First-principles data

At the transition-state theory on optB88-vdW//r²SCAN+rVV10 (no better than guessing on published processes) level, the initial uptake of dichlorobis(cyclopentadienyl)hafnium with no inhibitor on clean Cu(111) compared with amorphous Ta2O5 with an OH density of 4.7 nm⁻² (partial pressure of the precursor: 10 Pa) (remark: r2SCAN+rVV10 missed its lab check on sticking probabilities; first steps on ideal surfaces, not a film's selectivity; one patch of a glass that a learned potential made; the limits are for a further step that takes 1 s or no time; the slab has a lower form; this approach missed its lab check on selectivity; uptake on Cu(111) may be too high) shows a lower limit of log10 r_uptake(Cu(111)) − log10 r_uptake(Ta2O5) at 150 °C of -9.2, a lower limit of log10 r_uptake(Cu(111)) − log10 r_uptake(Ta2O5) at 250 °C of -10.7, a lower limit of log10 r_uptake(Cu(111)) − log10 r_uptake(Ta2O5) at 350 °C of -9.7, an upper limit of the log10 uptake-rate ratio Cu(111)/Ta2O5 at 150 °C of -2.0, an upper limit of the log10 uptake-rate ratio Cu(111)/Ta2O5 at 250 °C of -2.6 and an upper limit of the log10 uptake-rate ratio Cu(111)/Ta2O5 at 350 °C of -2.8.